Computed values

DFT (r2SCAN) predicts that the neutral point defect S_i in orthorhombic ZnCd2S3 (#31) (24-atom cell, chemical potentials of the pure elements) has a defect formation energy of 1.65 eV.